otherwise H-terminated Ge(001)-(2×1), reaction SiH3Cl(g) → SiH3* + Cl* (dissociative adsorption) at the two atoms of one dimer (bare Ge and bare Ge), A = 2.56 nm² per surface cell; transition-state theory on RPBE//r²SCAN+rVV10 (remark: r2SCAN+rVV10 missed its lab check on barriers); decadic logarithm of the rate per available site in 1/s, from the gas phase over the barrier, at 1 Torr and 300 °C -3.6; decadic logarithm of the rate per available site in 1/s, from the gas phase over the barrier, at 1 Torr and 400 °C -2.8; decadic logarithm of the rate per available site in 1/s, from the gas phase over the barrier, at 1 Torr and 500 °C -2.1
otherwise H-covered Si0.5Ge0.5(001)-2×1, strained to the lattice of Si (−2.0%), reaction SiH2Cl2(g) → SiH2Cl* + Cl* (dissociative adsorption) at the two atoms of one dimer (bare Si and bare Si), 2.36 nm² cell; transition-state theory on r²SCAN+rVV10 (remark: this method missed its lab check on barriers; one random arrangement of the alloy); decadic logarithm of the rate per available site in 1/s, from the gas phase over the barrier, at 1 Torr and 400 °C 2.9; decadic logarithm of the rate per available site in 1/s, from the gas phase over the barrier, at 1 Torr and 600 °C 2.6; decadic logarithm of the rate per available site in 1/s, from the gas phase over the barrier, at 1 Torr and 800 °C 2.4; decadic logarithm of the rate per available site in 1/s, from the gas phase over the barrier, at 1 Torr and 1000 °C 2.3; log10 of the rate coefficient in s⁻¹ for crossing the barrier out of the adsorbed state at 400 °C 11.2; log10 of the rate coefficient in s⁻¹ for crossing the barrier out of the adsorbed state at 600 °C 11.3
mono-H-terminated Si(100)-(2×1) (one H bonded to each dimer atom), etch step (*Si)2(*SiH)SiCl + Cl2(g) → (*Si)2SiCl2 + *SiHCl (Cl2 breaking the Si-Si dimer bond), surface area of 1.18 nm² per cell; transition-state theory on HSE06-D3(BJ)//r²SCAN+rVV10 with a ωB97M-V cluster correction (remark: r2SCAN+rVV10 missed its lab check on barriers; a lower path may exist); log10 of the rate in s⁻¹ at which a free site reacts over the barrier with the gas at 1 Torr, 25 °C -7.4; log10 of the rate in s⁻¹ at which a free site reacts over the barrier with the gas at 1 Torr, 250 °C -3.0; log10 of the rate in s⁻¹ at which a free site reacts over the barrier with the gas at 1 Torr, 600 °C -0.6; log10 of the unimolecular rate constant in s⁻¹ at 25 °C, adsorbed state to transition state -1.8; log10 of the unimolecular rate constant in s⁻¹ at 250 °C, adsorbed state to transition state 4.2; log10 of the unimolecular rate constant in s⁻¹ at 600 °C, adsorbed state to transition state 7.5
clean GaP(001) with the (2×4) mixed-dimer reconstruction, reaction PH3(g) → PH2* + H* (dissociative adsorption; PH2 goes to the Ga atom and H to the P atom) at the two atoms of one dimer (bare Ga and bare P), A = 2.36 nm² per surface cell; transition-state theory on ωB97M-V//r²SCAN+rVV10 (remark: r2SCAN+rVV10 missed its lab check on barriers); decadic logarithm of the rate per available site in 1/s, from the gas phase over the barrier, at 1 Torr and 400 °C -2.1; decadic logarithm of the rate per available site in 1/s, from the gas phase over the barrier, at 1 Torr and 550 °C -1.1; decadic logarithm of the rate per available site in 1/s, from the gas phase over the barrier, at 1 Torr and 700 °C -0.5; log10 of the rate coefficient in s⁻¹ for crossing the barrier out of the adsorbed state at 400 °C 3.7; log10 of the rate coefficient in s⁻¹ for crossing the barrier out of the adsorbed state at 550 °C 5.3; log10 of the rate coefficient in s⁻¹ for crossing the barrier out of the adsorbed state at 700 °C 6.4
hydroxylated (101) face of α-cristobalite (SiO2) bearing 4.9 Q³ silanols per nm², etch step (*O)3Si(CH3) + H2O(g) → (*O)3Si(OH) + CH4(g) (H2O replacing CH3), simulation cell of 1.63 nm²; transition-state theory on HSE06-D3(BJ)//r²SCAN+rVV10 (remark: r2SCAN+rVV10 missed its lab check on barriers); log base 10 of the number of barrier crossings per second per open site from the gas at 250 °C and 1 Torr -14.5; log base 10 of the number of barrier crossings per second per open site from the gas at 600 °C and 1 Torr -7.9; common logarithm of the rate coefficient in s⁻¹ for crossing the barrier from the adsorbed state at 25 °C -26.9; common logarithm of the rate coefficient in s⁻¹ for crossing the barrier from the adsorbed state at 250 °C -10.1; common logarithm of the rate coefficient in s⁻¹ for crossing the barrier from the adsorbed state at 600 °C -1.2
β-Si3N4(0001) terminated with 6.0 NH2/nm² and 6.0 NH/nm², etch step (*N)2(*NH)SiF + HF(g) → (*N)(*NH)SiF2 + *NH (HF breaking the Si-N back bond (to *N), with a neighbouring group of the surface as the proton's relay), surface area of 1.50 nm² per cell; transition-state theory on ωB97M-V//r²SCAN+rVV10 (remark: r2SCAN+rVV10 missed its lab check on barriers); log10 of the rate in s⁻¹ at which a free site reacts over the barrier with the gas at 1 Torr, 250 °C -13.1; log10 of the rate in s⁻¹ at which a free site reacts over the barrier with the gas at 1 Torr, 600 °C -6.9; log10 of the unimolecular rate constant in s⁻¹ at 25 °C, adsorbed state to transition state -25.5; log10 of the unimolecular rate constant in s⁻¹ at 250 °C, adsorbed state to transition state -9.2; log10 of the unimolecular rate constant in s⁻¹ at 600 °C, adsorbed state to transition state -0.5
hydroxylated α-Al2O3(0001) with 15.3 bridging OH/nm², reaction O-AlMeCl* + H2O → O-AlCl(OH)* + CH4 (co-reactant's ligand exchange; following O-H* + AlMe2Cl → O-AlMeCl* + CH4; the grafted Al is bonded to one O and two OH of the surface), A = 1.37 nm² per surface cell; transition-state theory on ωB97M-V//r²SCAN+rVV10 (remark: r2SCAN+rVV10 missed its lab check on barriers); decadic logarithm of the rate per available site in 1/s, from the gas phase over the barrier, at 1 Torr and 100 °C 0.3; decadic logarithm of the rate per available site in 1/s, from the gas phase over the barrier, at 1 Torr and 200 °C 0.6; decadic logarithm of the rate per available site in 1/s, from the gas phase over the barrier, at 1 Torr and 300 °C 0.8; decadic logarithm of the rate per available site in 1/s, from the gas phase over the barrier, at 1 Torr and 400 °C 1.0; log10 of the rate coefficient in s⁻¹ for crossing the barrier out of the adsorbed state at 100 °C 3.1; log10 of the rate coefficient in s⁻¹ for crossing the barrier out of the adsorbed state at 200 °C 5.0